First-principles data

compound; space group; functional; result
Fr2LiMoI6; Fm-3m, #225; r2SCAN with spin–orbit coupling; "orbital moment per Mo atom (M ∥ c) 0.040 μ_B; orbital moment of Mo for a-axis magnetisation 0.040 μ_B"
Sr2PdIrO6; C2/m; r2SCAN with spin–orbit coupling; "Ir orbital moment for magnetization along the b axis -0.008 μ_B; orbital moment μL of Ir for spins parallel to [1 0 −0.70] 0.004 μ_B"
TaFe9Al2; P4/mmm; r2SCAN with spin–orbit coupling; orbital moment per Ta atom (M ∥ c) -0.034 μ_B
VFe2Pd; P4/mmm, #123; r2SCAN with spin–orbit coupling; "orbital moment per Fe atom (M ∥ c) 0.055 μ_B; orbital moment of Fe for a-axis magnetisation 0.050 μ_B; orbital moment of Pd for a-axis magnetisation 0.012 μ_B"
Ca2LaNi9; R-3m, #166; r2SCAN with spin–orbit coupling; "orbital moment per La atom (M ∥ c) -0.006 μ_B; orbital moment of La for a-axis magnetisation -0.005 μ_B"
MnPd4Cu2Te; R-3m, #166; r2SCAN with spin–orbit coupling; "orbital moment per Mn atom (M ∥ c) 0.013 μ_B; orbital moment of Mn for a-axis magnetisation 0.015 μ_B"
Ir2CrSi; I4/mmm, #139; r2SCAN with spin–orbit coupling; "orbital moment per Si atom (M ∥ c) 0.001 μ_B; orbital moment of Si for a-axis magnetisation 0.002 μ_B"
Ca2MnSb2; Cmc2_1, #36; r2SCAN with spin–orbit coupling; "orbital moment per Mn atom (M ∥ c) 0.032 μ_B; orbital moment μL of Mn for spins parallel to [−0.11 1 0] 0.030 μ_B"
AgFeCr2O8; P-3m1; r2SCAN with spin–orbit coupling; "orbital moment per Fe atom (M ∥ c) 0.017 μ_B; orbital moment of Fe for a-axis magnetisation 0.012 μ_B"
MnNi15Zn4; P4/mmm; r2SCAN with spin–orbit coupling; "orbital moment per Mn atom (M ∥ c) 0.014 μ_B; orbital moment of Mn for a-axis magnetisation 0.013 μ_B"
Y5Zr4Co4; I4/m, #87; r2SCAN with spin–orbit coupling; "orbital moment per Zr atom (M ∥ c) -0.007 μ_B; orbital moment of Zr for a-axis magnetisation -0.009 μ_B"
Co2Pd2Pt5; P-1, #2; r2SCAN with spin–orbit coupling; "orbital moment μL of Co for spins parallel to [1 0.26 0.46] 0.088 μ_B; orbital moment μL of Pd for spins parallel to [1 0.26 0.46] 0.004 μ_B; orbital moment μL of Co for spins parallel to [0.57 1 −0.03] 0.071 μ_B; orbital moment μL of Pd for spins parallel to [0.57 1 −0.03] 0.010 μ_B"
NiIr3; I4/mmm, #139; r2SCAN with spin–orbit coupling; "orbital moment per Ni atom (M ∥ c) -0.005 μ_B; orbital moment of Ni for a-axis magnetisation -0.011 μ_B"
LaNiIrGe2; I-4m2; r2SCAN with spin–orbit coupling; "orbital moment of Ir for a-axis magnetisation 0.018 μ_B; orbital moment of Ge for a-axis magnetisation 0.003 μ_B"
Ni2RhZn; Cmmm, #65; r2SCAN with spin–orbit coupling; "Rh orbital moment for magnetization along the b axis 0.029 μ_B; orbital moment of Rh for a-axis magnetisation 0.021 μ_B"
FePd8Ag2; C2/m; r2SCAN with spin–orbit coupling; "Fe orbital moment for magnetization along the b axis 0.065 μ_B; orbital moment μL of Fe for spins parallel to [−0.15 0 1] 0.062 μ_B"